DFT results

* amorphous Ga-Zn oxide (Ga:Zn = 1:5), Ga atom (neighbours O at 1.84, 1.85 and 1.87 Å; nearest metal Zn at 2.91 Å; 1.74 Å from the defect) with the most spin in its sphere at an O vacancy (charge +1; the missing O was bonded to 1 Ga and 3 Zn; nearest metals Ga at 1.7 Å, Zn at 1.9 Å, Zn at 2.5 Å, Zn at 2.7 Å and Ga at 3.2 Å): LAK on r²SCAN geometries (remark: not checked against measurements; a learned potential made the glass; the isotropic part lacks core polarization; this form is never the stable one in HSE06) ⁶⁹Ga Fermi-contact hyperfine constant 2098 MHz, smallest-magnitude principal value of the ⁶⁹Ga hyperfine tensor 2024 MHz, ⁶⁹Ga hyperfine principal value (intermediate in magnitude) 2025 MHz, principal value of A(⁶⁹Ga) with the largest magnitude 2244 MHz
* a-GaZnO (Ga:Zn = 2:1), Ga atom (neighbours O at 1.83, 1.88, 2.03 and 2.03 Å; H at 1.72 Å; nearest metal Ga at 2.84 Å; 1.72 Å from the defect) at an O vacancy holding one H (charge 0; as H on metal; the missing O was bonded to 3 Ga; nearest metals Ga at 1.7 Å, Ga at 1.9 Å, Ga at 2.2 Å, Zn at 3.1 Å and Ga at 3.1 Å): LAK on r²SCAN geometries (remark: not checked against measurements; a learned potential made the glass; the isotropic part lacks core polarization; this form is never the stable one in HSE06) ⁶⁹Ga Fermi-contact hyperfine constant 414 MHz, smallest-magnitude principal value of the ⁶⁹Ga hyperfine tensor 388 MHz, ⁶⁹Ga hyperfine principal value (intermediate in magnitude) 389 MHz, principal value of A(⁶⁹Ga) with the largest magnitude 467 MHz
* a-InGaZnO (In:Ga:Zn = 1:2:1), Ga atom (neighbours O at 1.81, 1.85, 1.90 and 1.92 Å; nearest metal Ga at 2.73 Å; 4.51 Å from the defect) at an O vacancy (charge +1; the missing O was bonded to 1 In and 2 Ga; nearest metals In at 1.7 Å, Ga at 2.0 Å, Ga at 2.0 Å, Ga at 3.6 Å and Ga at 3.8 Å): LAK on r²SCAN geometries (remark: not checked against measurements; a learned potential made the glass; the isotropic part lacks core polarization; this form is never the stable one in HSE06) ⁶⁹Ga Fermi-contact hyperfine constant 41.3 MHz, smallest-magnitude principal value of the ⁶⁹Ga hyperfine tensor 39.5 MHz, ⁶⁹Ga hyperfine principal value (intermediate in magnitude) 39.6 MHz, principal value of A(⁶⁹Ga) with the largest magnitude 45.0 MHz
* amorphous In-Ga oxide (In:Ga = 1:2), Ga atom (neighbours O at 1.83, 1.84 and 1.90 Å; H at 1.79 Å; nearest metal Ga at 2.97 Å; 1.79 Å from the defect) with the most spin in its sphere at an O vacancy holding two H (charge +1; as H2; the missing O was bonded to 4 Ga; nearest metals Ga at 1.9 Å, Ga at 2.2 Å, Ga at 2.3 Å, Ga at 2.3 Å and Ga at 3.3 Å): DFT (r2SCAN) (remark: not checked against measurements; a learned potential made the glass; this method's Ga and In couplings were 30 to 70% too small in two measured radicals; the isotropic part lacks core polarization; this form is never the stable one in HSE06) ⁶⁹Ga Fermi-contact hyperfine constant 1786 MHz, smallest-magnitude principal value of the ⁶⁹Ga hyperfine tensor 1720 MHz, ⁶⁹Ga hyperfine principal value (intermediate in magnitude) 1722 MHz, principal value of A(⁶⁹Ga) with the largest magnitude 1915 MHz